First-principles data

crystal & space group & system & method & result & experiment \\
\hline
L12 TiIr3 & Pm-3m & at 8 GPa & r2SCAN & lattice parameter a 3.821 Å; density 18.60 g/cm³; average nearest-neighbour interatomic distance 2.702 Å; shortest Ir–neighbor distance in the first coordination shell 2.702 Å; distance from Ir to its farthest first-shell neighbor 2.702 Å; volumetric strain -2.346 % & TiIr3 (AuCu3 type, Pm-3m) at ambient pressure: a = 3.85 Å \\
CaTiIrAl & No. 216 & - & r2SCAN & E$_f$ -0.49 eV per atom & - \\